1. monoclinic ZrO2 (space group P2_1/c), complex of a substitutional titanium impurity at the zirconium site and the oxygen self-interstitial, -1 charge state, S = 1/2, symmetry close to C1: PBEsol on HSE06 geometries (remark: this charge is never the stable one) total spin population on the O atoms 1.03 electrons, total spin population on the Ti atoms 0.00 electrons, total spin population on the Zr atoms -0.03 electrons
2. anatase TiO2 (space group I41/amd), vanadium (V, which isn't a vacancy) on Ti's site, charge +2, spin 1/2, about C1 symmetry: r2SCAN on HSE06 geometries (remark: a lower, rearranged state exists) total spin population on the O atoms 1.08 electrons, total spin population on the Ti atoms -0.05 electrons, total spin population on the V atoms -0.03 electrons